Computed values

compound & symmetry & functional & result \\
\hline
AlHfRh2 & Fm-3m & r2SCAN & calculated E_gap with SO coupling 0.00 eV \\
ScMgKS3 & P2_1/m & r2SCAN+rVV10 & volume 24.3 Å3/atom \\
Pd3La2Ca2 & R-3m & r2SCAN & absorptive part of the interband relative permittivity at 3 eV 6.1; absorptive part of the interband relative permittivity at 5 eV 6.6 \\
Tl2SeI2Br4 & I4/m & r2SCAN with spin–orbit coupling & r2SCAN+SOC band gap 1.46 eV \\